{"formula": "La2MoO6", "sg": "I41/acd", "case": "interstitial La", "xc": "r2SCAN with HSE06 band edges", "emission width at 300 K (hole capture at charge +2) [eV]": 0.44}
{"formula": "Mg6TiO8", "sg": "Fm-3m", "case": "Mg vacancy", "xc": "r2SCAN with HSE06 band edges", "emission width at 300 K (electron capture at charge -1) [eV]": 0.78}